First-principles data

formula	space group	case	functional	remark	configurational energy relative to the ordered P3m1 structure containing 6% unlike pairs [meV per atom]
hexagonal Mo2Se3Te	P-6m2	P3m1 ordering, 15% unlike pairs	PBE+D3(BJ)	-	1.092
trigonal WMoN2	P3m1	P3m1 ordering, 12% unlike pairs	rSCAN	doubtful: it includes the strain energy of another functional's geometry	21.05
trigonal W2Se3Te	P-3m1	P-3m1 ordering, 24% unlike pairs	rev-vdW-DF2	doubtful: it includes the strain energy of another functional's geometry	1.140